DFT results

Formula; System; Theory; Remark; Result
an antiparallel bilayer of MgBr2 on ZrSe2 in AbC AcB stacking; sites lettered from the bottom, anions in capitals, strained to a common lattice; optB86b-vdW; "not checked against measurements; sensitive to the choice of valence shells"; vertical distance between the nearest atomic planes of adjacent layers 3.175 angstrom
bilayer of BiTeBr (Te-Bi-Br from the bottom) in AbC AcB stacking; sites labeled bottom to top, uppercase for anions and lowercase for cations; optB86b-vdW; "not checked against measurements; sensitive to the choice of valence shells"; vertical distance between the nearest atomic planes of adjacent layers 3.099 angstrom
a bilayer of WSiGeN4 (N-Si-N-W-N-Ge-N from the bottom) on MoSi2N4 in AbBcBbA BcCaCcB stacking; sites lettered from the bottom, anions in capitals, strained to a common lattice; rev-vdW-DF2; not checked against measurements; "vertical distance between the nearest atomic planes of adjacent layers 2.993 angstrom; electrostatic potential of the top vacuum region relative to the bottom one -396.7 mV; interlayer shear mode frequency in the rigid-layer approximation 16.3 1/cm; interlayer breathing mode frequency in the rigid-layer approximation 29.3 1/cm"
van der Waals bilayer of WSSe in AbA BcB registry with the Se sides of its two Se-W-S layers facing each other; out-of-plane pressure of 8 GPa, stacking labeled bottom to top, anions in uppercase; optB86b-vdW; "not checked against measurements; sensitive to the choice of valence shells"; vertical distance between the nearest atomic planes of adjacent layers 2.721 angstrom
a bilayer of α-In2Se3-type In2S3 (fourfold side up) on α-In2Se3-type In2S3 (fourfold side down) in AbBcA BaCcB stacking; at -4% biaxial strain, sites lettered from the bottom, anions in capitals; optB86b-vdW; "not checked against measurements; a layer's own planes slip at some shifts, so it may keep its form only by symmetry"; "vertical distance between the nearest atomic planes of adjacent layers 2.975 angstrom; electrostatic potential of the top vacuum region relative to the bottom one 11.1 mV; interlayer shear mode frequency in the rigid-layer approximation 13.8 1/cm; interlayer breathing mode frequency in the rigid-layer approximation 25.2 1/cm; ΔV (electrostatic potential averaged over atomic sites, top layer − bottom layer) 11.1 mV"
bilayer of GaSe-type GaInSe2 (Se-In-Ga-Se from the bottom) on GaSe-type GaInSe2 (Se-Ga-In-Se from the bottom) in AbbA BaaB stacking; sites labeled bottom to top, uppercase for anions and lowercase for cations; LDA; not checked against measurements; "vertical distance between the nearest atomic planes of adjacent layers 2.992 angstrom; interlayer shear mode frequency in the rigid-layer approximation 12.5 1/cm; interlayer breathing mode frequency in the rigid-layer approximation 25.9 1/cm"
bilayer of GaSe-type GaInS2 (S-In-Ga-S from the bottom) on SnS2 in AbC AccA stacking; stacking written from the bottom layer up, anion sites capitalized, lattice mismatch fully accommodated by strain; r2SCAN+rVV10; not checked against measurements; "vertical distance between the nearest atomic planes of adjacent layers 3.074 angstrom; electrostatic potential of the top vacuum region relative to the bottom one 448.9 mV; interlayer shear mode frequency in the rigid-layer approximation 16.8 1/cm; interlayer breathing mode frequency in the rigid-layer approximation 30.3 1/cm; bottom-to-top interlayer electron transfer Δn -0.81 ×10¹² cm⁻²"
bilayer of ZrSSe (S-Zr-Se from the bottom) on SnSe₂ in AbC AcB stacking; stacking written from the bottom layer up, anion sites capitalized, lattice mismatch fully accommodated by strain; optB86b-vdW; "not checked against measurements; sensitive to the choice of valence shells"; vertical distance between the nearest atomic planes of adjacent layers 3.062 angstrom
AbC/AbC-stacked PtSSe over ZrS₂ (Se, Pt and S planes from the bottom up); stacking written from the bottom layer up, anion sites capitalized, lattice mismatch fully accommodated by strain; optB86b-vdW; "not checked against measurements; sensitive to the choice of valence shells"; vertical distance between the nearest atomic planes of adjacent layers 2.900 angstrom